| Crystal | Symmetry | Functional | Surface energy γ [J/m2] |
|---|---|---|---|
| (111) Ca8N5 surface | F-43m, No. 216 | r2SCAN+rVV10 | 0.84 |